Relaxed structures from a DFT study of the step SiMe3(NMe2) → SiMe3* + NMe2* on bare α-quartz SiO2(0001), closed by siloxane bridges

They can include metastable forms, forms that only their symmetry keeps from distorting, and reference structures, such as a clean host or a free molecule. Many lattices were held, and may come from another functional. Learned potentials proposed many of the starting structures, and made any amorphous part.

A slab (5 C, 29 H, 1 N, 77 O and 36 Si atoms), relaxed in r2SCAN+rVV10 with the first 56 atoms held:
148
Lattice="12.8783 0 0 -6.4392 11.153 0 0 0 22" pbc="T T F"
O 4.898 0.035 4.75
H 0.004 0.703 4.759
O 0.299 1.628 4.75
H 8.283 2.296 4.759
O 8.578 3.221 4.75
H 3.683 3.89 4.759
O 3.978 4.815 4.75
H -0.916 5.483 4.759
O -0.621 6.408 4.75
H 7.363 7.076 4.759
O 7.658 8.001 4.75
H 2.764 8.669 4.759
O 3.058 9.595 4.75
H -1.836 10.263 4.759
H 6.634 0.006 4.942
H 2.035 1.599 4.942
H 10.314 3.192 4.942
H 5.714 4.786 4.942
H 1.115 6.379 4.942
H -3.484 7.972 4.942
H 4.794 9.565 4.942
O 7.541 0.274 5.191
O 2.942 1.867 5.191
O -1.658 3.46 5.191
O 6.621 5.053 5.191
O 2.022 6.647 5.191
O -2.578 8.24 5.191
O 5.701 9.833 5.191
Si 4.106 0.968 5.848
Si -0.493 2.562 5.848
Si 7.786 4.155 5.848
Si 3.187 5.748 5.848
Si -1.413 7.341 5.848
Si 6.866 8.935 5.848
Si 2.267 10.528 5.848
O 9.677 0.513 6.447
O 5.077 2.107 6.447
O 0.478 3.7 6.447
O 8.757 5.293 6.447
O 4.157 6.887 6.447
O -0.442 8.48 6.447
O -5.042 10.073 6.447
O -0.869 1.538 7.041
O 7.41 3.131 7.041
O 2.81 4.724 7.041
O -1.789 6.317 7.041
O 6.49 7.911 7.041
O 1.891 9.504 7.041
O -2.709 11.097 7.041
Si 10.744 0.739 7.64
Si 6.144 2.333 7.64
Si 1.545 3.926 7.64
Si -3.054 5.519 7.64
Si 5.225 7.113 7.64
Si 0.625 8.706 7.64
Si -3.974 10.299 7.64
O 10.337 4.064 8.087
O 0.997 7.218 8.108
O 6.581 0.888 8.174
O 1.933 2.464 8.165
O 4.762 10.473 8.226
O -3.764 8.821 8.293
O 5.762 5.749 8.418
O 5.363 3.196 8.74
O 4.549 7.984 8.822
O 10.149 1.605 8.877
O 1.021 4.777 8.921
O -3.596 6.326 8.919
O 0.091 9.548 8.912
O -4.598 11.137 8.859
Si 1.839 1.478 9.421
Si 10.237 3.135 9.385
Si 0.911 6.309 9.424
Si 0.08 11.071 9.447
Si 5.412 4.592 9.54
Si 4.652 9.452 9.459
Si -3.677 7.808 9.561
O 3.98 5.044 10.2
O -1.361 3.445 10.329
O 8.933 3.506 10.277
O -0.449 6.426 10.313
O 5.207 0.098 10.381
O 7.776 0.342 10.372
O 0.536 1.604 10.373
O 3.097 1.806 10.371
O 2.062 6.914 10.396
O -2.389 8.39 10.366
O 3.366 9.68 10.422
O 5.948 9.673 10.414
O 8.053 7.58 10.721
O 6.278 4.177 10.87
Si 3.931 4.934 11.821
Si 8.919 3.445 11.9
Si -1.204 3.607 11.934
Si -0.5 6.357 11.945
Si 5.192 0.019 12.008
Si 7.918 0.612 11.96
Si 0.526 1.461 11.996
Si 3.218 2.034 11.961
Si 2.142 6.987 12.011
Si -2.256 8.512 11.978
Si 3.307 9.613 12.048
Si 6.074 9.88 12.02
O 4.052 3.365 12.193
O 8.842 1.87 12.282
O -0.221 4.815 12.341
Si 8 7.863 12.344
O -1.168 9.613 12.417
O -5.792 11.068 12.387
O 2.608 5.523 12.49
O -1.853 7.024 12.499
O 3.199 8.076 12.509
O 3.897 0.735 12.617
O 6.453 0.832 12.592
O -0.781 2.187 12.565
O 1.779 2.239 12.638
O 10.267 4.016 12.55
Si 6.282 4.358 12.588
O 5.213 5.606 12.574
O 0.678 7.255 12.603
O -3.678 8.947 12.584
O 2.066 10.43 12.634
O 7.875 4.341 12.668
O 6.58 8.526 12.694
O 4.645 10.261 12.653
O 8.224 6.696 13.397
N 5.951 3.58 14.081
H 7.829 2.62 14.324
H 4.054 4.456 14.473
H 4.137 2.704 14.773
C 6.884 2.755 14.837
C 4.696 3.649 14.817
H 6.459 1.762 15.028
H -2.26 5.422 14.971
Si 8.502 6.679 15.047
H 9.259 4.312 15.133
H -2.587 8.416 15.162
H -4.183 9.157 15.315
C 9.648 5.279 15.453
H 6.342 5.592 15.528
H 6.197 7.347 15.604
C -3.586 8.281 15.584
H 7.09 3.224 15.809
H 4.919 3.843 15.873
C 6.842 6.502 15.863
H 9.811 5.24 16.535
H -3.482 8.272 16.674
H 6.935 6.467 16.952

A slab (5 C, 29 H, 1 N, 77 O and 36 Si atoms), relaxed in rev-vdW-DF2 with the first 56 atoms held:
148
Lattice="12.8783 0 0 -6.4392 11.153 0 0 0 22" pbc="T T F"
O 4.898 0.035 4.75
H 0.004 0.703 4.759
O 0.299 1.628 4.75
H 8.283 2.296 4.759
O 8.578 3.221 4.75
H 3.683 3.89 4.759
O 3.978 4.815 4.75
H -0.916 5.483 4.759
O -0.621 6.408 4.75
H 7.363 7.076 4.759
O 7.658 8.001 4.75
H 2.764 8.669 4.759
O 3.058 9.595 4.75
H -1.836 10.263 4.759
H 6.634 0.006 4.942
H 2.035 1.599 4.942
H 10.314 3.192 4.942
H 5.714 4.786 4.942
H 1.115 6.379 4.942
H -3.484 7.972 4.942
H 4.794 9.565 4.942
O 7.541 0.274 5.191
O 2.942 1.867 5.191
O -1.658 3.46 5.191
O 6.621 5.053 5.191
O 2.022 6.647 5.191
O -2.578 8.24 5.191
O 5.701 9.833 5.191
Si 4.106 0.968 5.848
Si -0.493 2.562 5.848
Si 7.786 4.155 5.848
Si 3.187 5.748 5.848
Si -1.413 7.341 5.848
Si 6.866 8.935 5.848
Si 2.267 10.528 5.848
O 9.677 0.513 6.447
O 5.077 2.107 6.447
O 0.478 3.7 6.447
O 8.757 5.293 6.447
O 4.157 6.887 6.447
O -0.442 8.48 6.447
O -5.042 10.073 6.447
O -0.869 1.538 7.041
O 7.41 3.131 7.041
O 2.81 4.724 7.041
O -1.789 6.317 7.041
O 6.49 7.911 7.041
O 1.891 9.504 7.041
O -2.709 11.097 7.041
Si 10.744 0.739 7.64
Si 6.144 2.333 7.64
Si 1.545 3.926 7.64
Si -3.054 5.519 7.64
Si 5.225 7.113 7.64
Si 0.625 8.706 7.64
Si -3.974 10.299 7.64
O 10.344 4.05 8.083
O 1.005 7.203 8.105
O 6.588 0.871 8.165
O 1.933 2.447 8.16
O 4.777 10.463 8.226
O -3.765 8.802 8.29
O 5.78 5.742 8.424
O 5.361 3.181 8.768
O 4.539 7.972 8.844
O 10.139 1.591 8.9
O 1.024 4.763 8.949
O -3.598 6.308 8.946
O 0.09 9.533 8.938
O -4.591 11.121 8.892
Si 1.837 1.479 9.445
Si 10.232 3.135 9.406
Si 0.911 6.311 9.447
Si 4.654 9.451 9.482
Si 0.079 11.072 9.466
Si 5.422 4.591 9.571
Si -3.682 7.804 9.589
O 3.972 5.053 10.222
O 8.916 3.521 10.299
O -0.462 6.429 10.338
O 5.192 0.105 10.403
O 7.781 0.366 10.393
O 0.522 1.594 10.405
O 3.1 1.842 10.398
O -1.355 3.452 10.352
O 2.064 6.941 10.424
O -2.39 8.414 10.393
O 3.356 9.691 10.45
O 5.961 9.674 10.444
O 8.048 7.554 10.767
O 6.28 4.174 10.92
Si 8.912 3.467 11.935
Si 3.93 4.953 11.855
Si 5.186 0.034 12.044
Si 7.916 0.634 11.995
Si 0.517 1.462 12.042
Si 3.211 2.054 12.003
Si -1.204 3.616 11.97
Si -0.506 6.363 11.984
Si -2.264 8.526 12.019
Si 2.137 7.004 12.053
Si 3.303 9.629 12.089
Si 6.077 9.88 12.065
O 8.874 1.878 12.331
O 4.078 3.376 12.255
O -0.196 4.816 12.388
Si 7.994 7.849 12.402
O -5.767 11.063 12.448
O 2.587 5.521 12.53
O -1.876 7.021 12.543
O -1.155 9.622 12.47
O 6.441 0.885 12.625
O -0.811 2.177 12.613
O 10.265 4.069 12.582
O 5.21 5.633 12.631
O 0.665 7.289 12.65
O 3.219 8.081 12.563
O -3.695 8.969 12.632
O 3.87 0.732 12.666
O 1.763 2.28 12.684
Si 6.257 4.348 12.667
O 7.862 4.335 12.749
O 4.643 10.3 12.697
O 2.038 10.43 12.68
O 6.554 8.506 12.75
O 8.238 6.695 13.482
N 5.932 3.606 14.193
H 7.82 2.646 14.431
H 4.017 4.482 14.55
H 4.104 2.718 14.867
C 6.858 2.757 14.938
C 4.663 3.673 14.912
H 6.433 1.747 15.092
H -2.233 5.437 15.076
Si 8.52 6.711 15.148
H -2.543 8.445 15.246
H 9.269 4.325 15.252
H -4.148 9.208 15.375
C 9.668 5.3 15.566
H 6.343 5.63 15.642
H 6.201 7.402 15.693
C -3.555 8.326 15.666
H 7.047 3.199 15.936
H 4.871 3.878 15.979
C 6.848 6.552 15.968
H -3.043 5.269 16.657
H -3.459 8.333 16.766
H 6.942 6.533 17.066

A slab (5 C, 29 H, 1 N, 77 O and 36 Si atoms), relaxed in PBEsol with the first 56 atoms held:
148
Lattice="12.8783 0 0 -6.4392 11.153 0 0 0 22" pbc="T T F"
O 4.898 0.035 4.75
H 0.004 0.703 4.759
O 0.299 1.628 4.75
H 8.283 2.296 4.759
O 8.578 3.221 4.75
H 3.683 3.89 4.759
O 3.978 4.815 4.75
H -0.916 5.483 4.759
O -0.621 6.408 4.75
H 7.363 7.076 4.759
O 7.658 8.001 4.75
H 2.764 8.669 4.759
O 3.058 9.595 4.75
H -1.836 10.263 4.759
H 6.634 0.006 4.942
H 2.035 1.599 4.942
H 10.314 3.192 4.942
H 5.714 4.786 4.942
H 1.115 6.379 4.942
H -3.484 7.972 4.942
H 4.794 9.565 4.942
O 7.541 0.274 5.191
O 2.942 1.867 5.191
O -1.658 3.46 5.191
O 6.621 5.053 5.191
O 2.022 6.647 5.191
O -2.578 8.24 5.191
O 5.701 9.833 5.191
Si 4.106 0.968 5.848
Si -0.493 2.562 5.848
Si 7.786 4.155 5.848
Si 3.187 5.748 5.848
Si -1.413 7.341 5.848
Si 6.866 8.935 5.848
Si 2.267 10.528 5.848
O 9.677 0.513 6.447
O 5.077 2.107 6.447
O 0.478 3.7 6.447
O 8.757 5.293 6.447
O 4.157 6.887 6.447
O -0.442 8.48 6.447
O -5.042 10.073 6.447
O -0.869 1.538 7.041
O 7.41 3.131 7.041
O 2.81 4.724 7.041
O -1.789 6.317 7.041
O 6.49 7.911 7.041
O 1.891 9.504 7.041
O -2.709 11.097 7.041
Si 10.744 0.739 7.64
Si 6.144 2.333 7.64
Si 1.545 3.926 7.64
Si -3.054 5.519 7.64
Si 5.225 7.113 7.64
Si 0.625 8.706 7.64
Si -3.974 10.299 7.64
O 10.343 4.061 8.102
O 1.003 7.214 8.121
O 6.59 0.887 8.19
O 1.943 2.462 8.178
O 4.773 10.475 8.244
O -3.764 8.821 8.318
O 5.765 5.75 8.432
O 5.366 3.193 8.757
O 4.541 7.982 8.832
O 10.136 1.6 8.885
O 1.017 4.772 8.933
O -3.601 6.324 8.931
O 0.087 9.544 8.924
O -4.602 11.136 8.87
Si 1.847 1.48 9.448
Si 10.234 3.131 9.411
Si 0.916 6.308 9.45
Si 4.659 9.449 9.486
Si 0.087 11.07 9.474
Si 5.415 4.594 9.567
Si -3.668 7.806 9.599
O 3.966 5.034 10.223
O 8.925 3.503 10.31
O -0.45 6.418 10.344
O 5.207 0.093 10.415
O 7.791 0.337 10.406
O 0.539 1.602 10.409
O 3.115 1.806 10.4
O -1.353 3.43 10.358
O 2.075 6.916 10.425
O -2.368 8.396 10.397
O 5.965 9.657 10.444
O 3.367 9.674 10.458
O 8.08 7.555 10.785
O 6.284 4.187 10.907
Si 8.921 3.443 11.942
Si 3.94 4.925 11.853
Si 5.204 0.006 12.049
Si 7.925 0.604 12.004
Si 0.539 1.452 12.039
Si 3.23 2.023 12.001
Si -1.199 3.592 11.973
Si -0.49 6.342 11.984
Si -2.243 8.502 12.021
Si 2.148 6.973 12.051
Si 3.318 9.603 12.092
Si 6.088 9.864 12.059
O 4.093 3.35 12.247
O 8.86 1.862 12.34
O -0.197 4.795 12.385
Si 8.024 7.849 12.418
O -5.763 11.052 12.433
O 2.6 5.494 12.531
O -1.856 7.001 12.546
O -1.135 9.596 12.469
O 6.457 0.841 12.647
O -0.783 2.165 12.62
O 10.274 4.024 12.602
Si 6.272 4.354 12.643
O 5.209 5.621 12.624
O 3.219 8.057 12.562
O 3.893 0.709 12.669
O 1.789 2.248 12.691
O 7.877 4.345 12.722
O 0.681 7.254 12.658
O -3.66 8.954 12.652
O 4.657 10.263 12.705
O 2.066 10.414 12.691
O 6.585 8.505 12.751
O 8.243 6.694 13.501
N 5.958 3.616 14.169
H 7.847 2.67 14.4
H 4.045 4.486 14.516
H 4.144 2.726 14.863
C 6.882 2.778 14.91
C 4.7 3.686 14.888
H 6.465 1.764 15.068
H -2.255 5.426 15.092
Si 8.504 6.706 15.168
H 9.237 4.326 15.293
H -2.575 8.445 15.291
H -4.188 9.198 15.408
C 9.649 5.302 15.592
H 6.345 5.594 15.628
H 6.178 7.366 15.723
C -3.591 8.318 15.701
H 7.071 3.222 15.909
H 4.911 3.909 15.953
C 6.837 6.518 15.977
H 9.824 5.284 16.682
H -3.508 8.318 16.803
H 6.933 6.474 17.075
